DFT results

Q: What does ωB97M-V without VV10//ωB97X-D3(BJ) give for gaseous TeH(SiH3) (name: hydrido(silyl)tellurium)?
A: The electric dipole moment is 0.57 D.